Relaxed structures from a DFT study of these cases:
- C on O's site with added H near the interface of amorphous HfO2 on amorphous In3GaZn2O8
- C on O's site near the interface of amorphous HfO2 on amorphous In3GaZn2O8

They can include metastable forms and reference structures, such as a clean host or a free molecule. Learned potentials proposed many of the starting structures, and made any amorphous part.

A periodic cell (Ga10Hf40In30O160Zn20), relaxed in r2SCAN:
260
Lattice="11 0 0 0 11 0 0 0 26.6804" pbc="T T T"
O 4.353 5.667 0.337
In 1.738 9.195 0.264
O 5.078 10.927 0.484
Ga 0.837 4.031 0.71
O 3.485 8.194 0.733
In 9.619 1.779 0.912
O 10.505 5.332 0.879
Zn 5.072 1.791 1.061
O 0.423 7.709 1.12
O 6.985 5.23 1.427
Zn 6.912 7.328 1.41
O 7.407 9.605 1.482
O 8.86 7.284 1.587
In 9.641 9.323 1.783
O 0.564 2.563 1.852
O 0.732 10.131 1.909
In 1.863 0.905 2.016
O 1.943 4.971 1.996
In 4.888 9.448 1.961
In 3.676 6.443 2.116
In 8.878 5.211 2.308
Zn 7.252 0.334 2.362
O 9.266 0.34 2.421
O 3.574 2.106 2.414
Ga 0.754 6.397 2.406
O 6.395 2.196 2.502
Zn 5.889 4.054 2.458
O 9.137 3.153 2.733
O 5.411 7.544 2.764
O 3.164 10.363 2.939
Zn 3.017 3.733 3.306
O 2.14 7.247 3.338
O 4.588 4.97 3.522
O 10.533 5.795 3.646
O 5.798 10.618 3.586
In 1.606 9.182 3.735
Zn 4.291 0.826 3.811
Zn 7.733 2.441 3.914
In 10.995 3.411 3.921
O 10.306 9.035 3.905
O 0.75 1.274 4.134
O 7.905 5.585 4.24
In 10.014 0.114 4.445
In 9.258 7.33 4.649
In 5.813 6.529 4.665
O 8.051 0.679 4.832
O 1.893 3.761 4.892
O 7.297 8.035 4.99
In 6.673 9.911 5.369
O 3.607 1.27 5.52
O 7.073 3.096 5.66
O 9.826 3.67 5.655
O 1.971 9.243 5.807
Ga 8.138 4.632 5.862
O 3.981 6.907 5.86
In 1.613 1.379 6.073
In 2.753 5.206 6.176
O 6.396 5.445 6.421
O 10.79 0.141 6.455
O 10.059 7.742 6.513
O 4.872 9.674 6.622
Ga 3.425 8.469 6.673
In 7.782 1.449 6.807
Zn 0.282 9.2 6.771
Ga 4.305 0.413 6.992
Zn 5.552 3.565 6.959
O 7.743 10.384 7.132
O 5.722 1.467 7.435
O 1.114 5.658 7.35
O 3.828 4.143 7.59
In 10.76 4.08 7.559
O 8.87 5.216 7.591
O 0.936 2.395 7.788
O 2.792 0.436 8.032
Zn 6.441 6.445 7.973
Ga 9.376 6.984 8.002
O 9.104 2.243 8.176
In 10.474 0.653 8.545
O 2.906 8.242 8.498
O 7.791 7.7 8.606
O 0.318 9.62 8.685
O 6.284 3.635 8.948
Zn 1.529 6.696 8.898
In 7.284 9.727 8.99
Zn 2.208 2.192 9.241
Zn 5.735 1.798 9.408
In 8.282 3.812 9.42
O 10.597 7.146 9.439
In 2.182 10.109 9.548
In 4.345 4.506 9.644
O 5.469 6.301 9.579
O 10.432 4.406 9.807
O 9.153 10.408 9.896
O 3.986 2.366 9.96
O 6.559 0.317 10.195
O 0.804 0.945 10.219
O 2.808 6.055 10.245
Ga 10.323 8.938 10.239
In 4.124 7.747 10.348
O 6.024 8.822 10.455
O 8.173 5.515 10.562
Ga 9.913 6.077 11.005
In 7.06 7.115 11.041
O 3.673 9.762 10.965
O 8.655 2.528 11.064
O 1.867 3.267 11.137
In 10.809 2.947 11.259
O 0.884 9.288 11.306
O 9.108 7.943 11.388
In 8.304 0.517 11.596
Ga 5.413 10.378 11.585
O 4.216 4.259 12.007
Zn 0.643 0.175 12.148
In 3.576 2.172 12.051
In 2.227 5.106 12.107
O 0.447 6.211 12.086
O 5.322 6.929 12.314
O 5.306 1.135 12.369
O 7.096 10.101 12.665
Zn 7.902 3.353 12.81
O 9.845 10.497 12.813
O 10.851 1.801 12.932
O 9.148 5.641 12.921
O 9.681 4.251 13.003
In 1.163 8.149 13.005
Ga 5.14 5.319 13.196
O 2.321 0.94 13.305
O 2.717 6.791 13.385
In 8.874 8.803 13.383
O 7.831 1.564 13.457
O 4.819 9.965 13.592
O 6.538 4.282 13.771
Zn 5.604 8.243 13.821
O 1.294 4.108 13.872
O 7.387 7.586 13.986
Hf 6.285 0.447 14.202
Hf 10.83 5.604 14.237
O 10.515 7.681 14.179
Zn 3.133 10.446 14.337
Zn 9.557 0.807 14.418
Hf 1.058 2.196 14.575
O 4.309 5.266 14.916
O 2.05 8.79 14.887
O 4.971 1.907 15.042
O 0.404 0.16 15.326
O 10.257 2.541 15.387
Zn 7.844 6.49 15.411
Hf 3.079 6.941 15.408
O 8.071 10.899 15.373
O 9.412 5.36 15.603
O 4.823 7.975 15.631
Hf 5.667 3.798 15.67
O 1.252 6.031 15.868
O 2.343 2.432 16.147
O 7.362 2.545 16.223
O 5.79 10.769 16.207
O 2.961 10.762 16.305
O 6.763 5.256 16.497
Hf 1.136 9.869 16.55
Hf 9.075 3.62 16.581
Hf 4.285 1.154 16.856
O 7.604 7.793 17.005
Hf 7.735 0.671 17.193
Hf 5.788 8.857 17.159
O 4.652 3.327 17.338
O 2.612 7.619 17.438
O 10.772 8.15 17.351
O 0.059 4.06 17.568
O 9.515 10.556 17.628
Hf 0.86 6.486 17.826
Hf 1.92 3.245 17.89
O 9.205 1.992 18.13
O 5.914 1.186 18.322
O 8.587 4.602 18.266
Hf 9.015 8.671 18.295
Hf 6.996 5.948 18.395
O 5.324 7.338 18.436
O 4.482 9.824 18.49
O 7.221 9.928 18.459
O 1.214 10.638 18.462
O 3.287 1.815 18.646
O 2.196 5.046 18.787
O 0.81 2.08 19.118
Hf 10.422 0.475 19.223
Hf 5.191 2.917 19.434
Hf 10.05 3.622 19.45
O 5.922 4.749 19.422
Hf 3.601 8.086 19.369
O 10.689 5.799 19.535
O 8.32 7.109 19.492
O 1.466 7.609 19.727
O 9.989 9.365 19.97
Hf 5.886 10.662 19.997
Hf 2.447 0.601 20.073
O 6.789 2.357 20.487
O 4.475 0.971 20.695
O 9.769 1.879 20.674
Hf 1.518 5.668 20.709
O 3.605 6.524 20.679
O 2.677 9.634 20.698
O 8.716 4.437 20.757
O 5.07 9.001 20.899
O 0.578 0.102 20.997
O 4.236 3.612 21.139
O 0.463 3.906 21.061
Hf 9.287 6.289 21.153
Hf 0.669 8.996 21.19
O 7.345 10.591 21.322
O 2.252 1.835 21.706
O 0.105 6.904 21.9
Hf 7.461 3.399 21.967
Hf 0.26 2.044 22.084
O 8.009 7.558 22.081
Hf 4.408 5.419 22.212
O 6.414 5.13 22.385
Hf 4.117 2.077 22.635
O 2.262 5.558 22.578
Hf 3.9 9.059 22.578
Hf 8.19 9.473 22.642
O 1.954 8.499 22.807
O 10.208 9.326 22.782
O 8.867 5.344 23.091
O 4.178 10.958 23.094
O 6.17 2.277 23.224
O 8.902 2.546 23.235
O 4.801 7.298 23.268
O 4.044 3.983 23.621
O 0.585 0.6 23.713
O 0.438 3.174 23.79
Hf 7.256 6.538 23.807
Hf 1.355 6.816 23.85
O 8.614 10.868 24.218
O 7.263 8.602 24.252
O 3.199 1.763 24.534
Hf 9.735 4.134 24.508
Hf 7.515 1.64 24.654
Hf 10.491 10.178 24.689
O 6.126 0.124 24.894
O 10.928 5.842 24.896
O 3.74 9.126 24.851
O 5.753 5.726 24.997
O 2.802 6.248 25.074
Hf 4.119 0.05 25.244
O 0.579 8.436 25.239
Hf 1.174 1.821 25.26
O 8.036 3.461 25.439
O 8.389 6.237 25.503
Hf 3.873 4.25 25.59
Hf 4.491 7.318 25.598
Hf 7.269 9.848 26.082
O 10.842 0.493 26.187
O 10.593 3.061 26.157
O 2.167 3.457 26.25
O 9.278 9.092 26.212
O 5.298 3.066 26.328
Zn 6.765 4.616 26.3
Hf 10.033 7.05 26.343
O 2.387 0.252 26.491
O 7.928 0.909 26.596
O 6.051 8.223 26.551
